| compound | space group | case | theory | remark | result |
|---|---|---|---|---|---|
| 4H-silicon carbide | - | C self-interstitial next to H in an interstitial position, 4H polytype, charge -1, C1 symmetry, local vibrational mode: the 2nd highest of 7 found about its light atoms, a bend or wag of H across its bond to C | PBEsol at r2SCAN's lattice | further local modes may be missing | harmonic vibrational wavenumber 1382 1/cm |
| the aqueous cleavage of the Si-O bond of Si(OH)2F-OSi(OH)3 (a cluster model of SiO2) by acetic acid | - | 3 further explicit waters, etchant at 1 mol/L, associative path | PBE0-D3(BJ)/SMD//B3LYP-D4 | this method missed its lab check | largest free energy barrier at 25 °C measured from the reactants or any preceding minimum 77.5 kJ/mol; lg(k/s⁻¹) per bond from Eyring theory at 25 °C and c(etchant) = 1 mol/L -0.8 |
| gas-phase dissociation TiCpMe⁻ → TiCp + CH3⁻ | - | - | ωB97M-V//ωB97X-D3(BJ) | not checked against measurements; a ground state's spin is unsure; more diffuse functions might bind the anion more | 0 K dissociation energy 3.14 eV |
| the gas-phase dissociative ionization e⁻ + BOI → BI + O⁺ + 2 e⁻ | - | - | CCSD(T)//ωB97X-D3(BJ) | not checked against measurements | 0 K thermochemical limit for the reaction 21.87 eV |
| (001)-oriented polar orthorhombic ZrO₂ (space group Pca2_1) between short-circuited molybdenum-terminated MoN(0001) electrodes | - | 8 cation planes thick, NiAs-type MoN strained to fit the film, abrupt single-domain model, polarization counted from cubic fluorite | r2SCAN+rVV10 | the same calculation in HSE06 missed its lab check; the electrode is strained by up to 7.6% | electron barrier height for polarization directed away from the interface 1.20 eV; electron Schottky barrier height with polarization pointing toward the interface 1.90 eV; p-type SBH (polarization away from the interface) 3.21 eV; depth of the valence-band maximum below the electrode Fermi level (P toward the interface) 2.51 eV |
| amorphous InGaZnO₄ | - | O atom (bonded to 2 In and 1 Zn; 2.96 Å from the defect) at an O vacancy holding two H (charge 0; as two H on metals; the missing O was bonded to 2 In, 1 Ga and 1 Zn; nearest metals In at 2.1 Å, Zn at 2.2 Å, Ga at 2.3 Å, In at 2.6 Å and Zn at 3.0 Å) | DFT (r2SCAN) | not checked against measurements; a learned potential made the glass; with the core hole its sign may differ | initial-state O 1s core-level binding energy shift relative to the O average in the defect-free film -0.58 eV; initial-state ΔBE(O 1s) vs. the same atom without the defect 0.06 eV |
| gaseous IrCp(NH3) | - | name: ammine(cyclopentadienyl)iridium | r2SCAN-D4//ωB97X-D3(BJ) | the singlet is spin-contaminated, so the true gap is probably about twice this | E(singlet) − E(triplet) 0.25 eV |
| amorphous Ta₂O₅ film surface with an areal OH density of 4.7/nm² | - | reaction O-[C3H9Si]* + MoO2Cl2 → O-MoOCl2(O[C3H9Si])* at a full inhibitor layer of (dimethylamino)trimethylsilane (bound by SiMe3(NMe2) + H* → SiC3H9* + C2H7N; 3.9 per nm²), 1.27 nm² cell, gas at 10 Pa | transition-state theory on HSE06-D3(BJ)//r2SCAN+rVV10 | not checked against measurements; one patch of a glass that a learned potential made; the product can fall back, so it assumes a further step that takes 1 s; the slab has a lower form; with estimated vibrations | common logarithm of the net per-site reaction rate in s⁻¹ at 250 °C, competition from other reactions ignored -19.2; common logarithm of the net per-site reaction rate in s⁻¹ at 400 °C, competition from other reactions ignored -16.8; common logarithm of the net per-site reaction rate in s⁻¹ at 550 °C, competition from other reactions ignored -16.4 |
| polar orthorhombic (Pca21) HfO₂ with Al on 6.25% of the cation sites and compensating vacancies on 1.56% of the O sites | - | (001) film at -3% biaxial strain, one quasi-random Hf30Al2O63 cell, single domain, axis 1 the long one and 3 along the polarization as counted from fluorite | DFT (r2SCAN) | not checked against measurements | e33 -0.03 C/m2; e31 -0.30 C/m2; e32 -1.50 C/m2; e15 0.09 C/m2; e24 1.03 C/m2 |
| amorphous SiO₂ film surface with an areal OH density of 4.1/nm² | - | reaction O-H* + AlMe2(OiPr) → O-AlMe(OiPr)* + CH4 (AlMe2(OiPr) = isopropoxodimethylaluminium) at a full inhibitor layer of (dimethylamino)trimethylsilane (bound by SiMe3(NMe2) + H* → SiC3H9* + C2H7N; 2.8 per nm²), less one molecule per cell,, 1.45 nm² cell | HSE06-D3(BJ)//r2SCAN+rVV10 | not checked against measurements; one patch of a glass that a learned potential made; the separated products may be too high; the slab has a lower form | ΔE_r for non-interacting reactants going to non-interacting products -2.01 eV |
| MoC (molybdenum monocarbide) | P6̄m2 | vacancy-assisted Co migration, on C's site, paired with a vacancy of C | DFT (r2SCAN) | - | cobalt Bader net charge in the minimum-energy state -0.69 e; magnetic moment of Co in the lowest-energy state 0.0 μ_B; ΔV_rel (ground state) 7.9 Å³; d_min(Co-C) in the lowest-energy configuration 2.04 Å; d_min(Co-Mo) in the lowest-energy configuration 2.18 Å |
| decomposition of SiHF₃* into SiHF₂* and F* over Ni/Si-terminated NiSi(010) (lattice constants ordered b < a < c) | - | - | rev-vdW-DF2 | this method missed its lab check; the saddle has no imaginary mode on a rigid slab | reaction barrier measured from the adsorbed reactant 0.21 eV; E_TS − E(gas-phase reactant) -0.21 eV |
| second reaction intermediate for cleavage of the Si–N bond in Si(NHSiH₃)₂F-NHSiH₃ (silicon nitride cluster model) by H₂PO₄⁻ in aqueous solution | - | 3 further explicit waters, etchant at 1 mol/L, associative path; at this point: adduct | ωB97M-V/SMD//B3LYP-D4 | - | Wiberg bond index of the Si–N bond to the leaving group 0.42; IAO charge on the central Si atom 1.78 e; IAO partial charge of the leaving nitrogen atom -0.94 e; WBI of the newly formed Si–O bond 0.62 |
| orthorhombic Pca2₁ ZrO₂ | - | clamped to the polar phase's (001) plane at -3% biaxial strain, in its own lowest orientation | r2SCAN+rVV10 | - | Q_Bader(Zr), mean 2.69 e; Q_Bader(O), mean -1.34 e |
| an adlayer of chd on Ru(0001) | - | 1.59 nm² cell, chd: 1,3-cyclohexadiene | rev-vdW-DF2 | not checked against measurements | integral adsorption energy per adsorbate at 0.6 nm⁻² (negative if bound) -2.52 eV; integral adsorption energy per adsorbate at 1.3 nm⁻² (negative if bound) -2.37 eV; integral adsorption energy per adsorbate at 1.9 nm⁻² (negative if bound) -2.27 eV; integral adsorption energy per adsorbate at 2.5 nm⁻² (negative if bound) -2.22 eV; integral adsorption energy per adsorbate at 4.4 nm⁻² (negative if bound) -1.00 eV |
| CH₃CCH₃* dissociation to CH₃CCH₂* + H* on the CoSi(100) surface exposing both Co and Si | - | - | harmonic transition-state theory on optB88-vdW//rev-vdW-DF2 | the same calculation in rev-vdW-DF2 missed its lab check on barriers | 200 °C forward rate constant, log10(k/s⁻¹) 11.1; 300 °C forward rate constant, log10(k/s⁻¹) 11.5; 400 °C forward rate constant, log10(k/s⁻¹) 11.8; log10 of the backward rate constant in site⁻¹ s⁻¹ at 300 °C and unit coverages 9.5 |
| the gas-phase silylation AlH(CH3)2 + SiH4 → AlH(SiH3)(CH3) + CH4 | - | - | r2SCAN-D4//ωB97X-D3(BJ) | not checked against measurements | ΔH‡(298 K) relative to separated reactants on the singlet surface 100.4 kJ/mol |
| Br atom loss from gaseous IrClBr₃ to form IrClBr₂ | - | - | CCSD(T)//ωB97X-D3(BJ) | not checked against measurements; a ground state's spin is unsure | 0 K bond dissociation energy 1.72 eV |
| the second transition state in the aqueous cleavage of the Ga-P bond of Ga(OH)2(H2O)-PH2 (a cluster model of GaP) by HF | - | 3 further explicit waters, etchant at 1 mol/L, a path on which the metal first binds the new group; at this point: H transfer | B3LYP-D4/C-PCM | - | Ga-P bond distance (bond to the leaving group) 2.361 Å; imag. freq. (abs. value) 1114 1/cm |
| Si (silicon) | - | substitutional Y impurity, net spin 1 μB at charge 0 and 0 μB at charge -1 | DFT (r2SCAN) | from an extrapolated curve; such barriers missed their lab check, and real ones can be far lower | classical electron capture barrier at charge 0 from the configuration coordinate diagram 0.12 eV; classical hole-capture energy barrier from the crossing of the configuration-coordinate curves, initial charge -1 0.26 eV |
| O vacancy close to the Ge(001)/Al₂O₃ interface | - | 3.5 Å into the amorphous Al2O3 from interface 1, the upper (001) face of Ge against Al2O3, at a site bonded to 3 Al | HISS | one site in one model; shallow levels aren't counted; includes a wider rearrangement of the stack; a lower structure may be missing | defect charge stable across the Ge bandgap 2 e |
| gas-phase reaction Mo(EtCp)(CO)2(NO) → Mo(CO)2(NO) + EtCp | - | - | a collision-limit estimate on ωB97M(2)//PBE0-D3(BJ) | not checked against measurements; far from the other functionals | upper bound on log10(k∞/s⁻¹) at 200 °C -38.1; upper bound on log10(k∞/s⁻¹) at 300 °C -27.7; upper bound on log10(k∞/s⁻¹) at 400 °C -20.4 |
| reaction (MeCp)* → cyclo[C(CH2)CHCHCHCH]* + H* on Rh(111) | - | - | r2SCAN+rVV10//rev-vdW-DF2 | the same calculation in rev-vdW-DF2 missed its lab check; the slab's lower magnetic state isn't used | reaction barrier measured from the adsorbed reactant 0.34 eV |
| gas-phase ligand-exchange reaction WOF₄ + Si₂H₆ → WH(O)F₃ + SiH₃SiH₂F | - | - | ωB97X-D3(BJ) | - | bond length r(W–F) (reactant 1, reacting bond) 1.85 Å; Mayer bond order (MBO) of the reactive W–F bond in the first reactant 1.02; W partial charge in the first reactant (Hirshfeld scheme) 1.01 e; Si–H bond length (reacting bond, second reactant) 1.49 Å; MBO(Si–H) for the reacting bond in the second reactant 0.95; second reactant's Hirshfeld charge on the reaction-site silicon atom 0.2 e |